DFT results

Formula	System	Functional	Nearest-neighbor Ca-Si distance (charge state +1) [Å]	Ca dopant offset from the lattice site at q = +1 [Å]	Nearest-neighbor Ca-Si distance (charge state 0) [Å]	Ca dopant offset from the lattice site at q = 0 [Å]	Nearest-neighbor Ca-Si distance (charge state -1) [Å]	Ca dopant offset from the lattice site at q = -1 [Å]
diamond cubic elemental silicon	Ca on a lattice site (Ca_{Si})	DD-RSH-CAM	2.74	1.13	2.74	1.18	2.75	1.10